DFT results

A Ga atom (bonded to 4 O; 3.81 Å from the defect) at interstitial H (charge -1; as a hydroxyl; nearest metals Zn at 2.4 Å, Zn at 2.4 Å, Zn at 2.5 Å, Zn at 2.6 Å and Ga at 2.7 Å) in amorphous GaZnO_x (Ga/Zn = 1/1) was studied in LAK on r²SCAN geometries (remark: such values missed their lab check; a learned potential made the glass; metals trap two of the electrons; includes a lasting rearrangement of the glass), where its C_Q(⁷¹Ga) equals 12.7 MHz.

A Ga atom (bonded to 5 O; 3.97 Å from the defect) at an O vacancy (charge +2; the missing O was bonded to 3 Ga; nearest metals Ga at 1.8 Å, Ga at 2.1 Å, Ga at 2.8 Å, In at 3.1 Å and Ga at 3.5 Å) in amorphous InGaO_x (In/Ga = 1/2) was studied in HSE06 on r²SCAN geometries (remark: such values missed their lab check; a learned potential made the glass), where its C_Q(⁷¹Ga) equals -25.2 MHz.

A Ga atom (bonded to 4 O at 1.80 to 1.86 Å) in amorphous InGaO_x (In/Ga = 1/5) (non-defective cell, melt-quench realization 8) was studied in r²SCAN (remark: such values missed their lab check; a learned potential made the glass), where its C_Q(⁷¹Ga) equals 19.8 MHz and its asymmetry parameter of the nuclear quadrupole interaction equals 0.44.

A Ga atom (neighbours O at 1.85, 1.85 and 1.89 Å; H at 1.57 Å; nearest metal Ga at 2.97 Å; 1.57 Å from the defect) at interstitial H (charge -1; as H on metal; nearest metals Ga at 1.6 Å, Ga at 1.8 Å, Ga at 2.8 Å, Ga at 2.8 Å and Ga at 3.0 Å) in amorphous Ga2O3 (a-Ga2O3) was studied in LAK on r²SCAN geometries (remark: such values missed their lab check; a learned potential made the glass; usually not the lowest form at this charge; includes a lasting rearrangement of the glass; the sign means little, as η is near 1), where its C_Q(⁷¹Ga) equals 9.5 MHz and its asymmetry parameter of the nuclear quadrupole interaction equals 0.96.